Calculated properties

- Co2 Ge2 Y1 (I4/mmm, tetragonal), under biaxial strain of +3% in the (001) plane: LDA mean density of states in a window of roughly ±0.2 eV centred on EF 0.922 states/eV per atom, strain-induced change in total energy 16.81 meV/atom, half-trace of the in-plane stress tensor (compression negative) 5.647 GPa
- hexagonal zirconium monoxide: BLYP mean density of states in a window of roughly ±0.2 eV centred on EF 0.043 states/eV per atom
- Hf2 N4 Ru1 Zr1 (P-6m2, hexagonal): AM05 mean density of states in a window of roughly ±0.2 eV centred on EF 0.561 states/eV per atom
- Mg1 Sn1 Te2 (R-3m, rhombohedral), at a pressure of 2 GPa: r²SCAN mean density of states in a window of roughly ±0.2 eV centred on EF 0.021 states/eV per atom
- Al1 Ga4 (C2/m, monoclinic): HSE mean density of states in a window of roughly ±0.2 eV centred on EF 0.359 states/eV per atom
- Fe1 Sn3 Ti2 (Cmmm, orthorhombic): r²SCAN (remark: not the ground state; doubtful) mean density of states in a window of roughly ±0.2 eV centred on EF 0.647 states/eV per atom, degree of spin polarisation around EF 4.64 %, G_VRH 43.43 GPa, aggregate Young's modulus Y (VRH) 111.1 GPa, highest spin moment of any atom 2.765 μB, Poisson's ratio (Hill) 0.279
- Mo1 Pd1 Ta2 (Fm-3m, cubic): MS2 mean density of states in a window of roughly ±0.2 eV centred on EF 1.036 states/eV per atom, Fermi velocity averaged over the Fermi surface 3.627 10⁵ m/s
- AgCu2Cl4 (I-4): OFR2 mean density of states in a window of roughly ±0.2 eV centred on EF 1.069 states/eV per atom
- Cu1 Pt4 (I4/m, tetragonal): MS-PBEl mean density of states in a window of roughly ±0.2 eV centred on EF 1.189 states/eV per atom
- Hf2IrAl3 (R-3m): OFR2 mean density of states in a window of roughly ±0.2 eV centred on EF 0.576 states/eV per atom
- Al1 Ga2 P1 Sb2 (P3m1, trigonal), +2% biaxial (10-10) strain at constant perpendicular cell length: GGA-PBEsol mean density of states in a window of roughly ±0.2 eV centred on EF 0.048 states/eV per atom, strain-induced change in total energy 8.859 meV/atom, half-trace of the in-plane stress tensor (compression negative) 2.626 GPa
- C2 Nb1 Ta1 (I4_1/amd, tetragonal): r²SCAN mean density of states in a window of roughly ±0.2 eV centred on EF 0.331 states/eV per atom